{"compound": "Rb3Y2InS6", "space_group": "#12", "method": "r2SCAN+rVV10", "volume [Å³ per atom]": 26}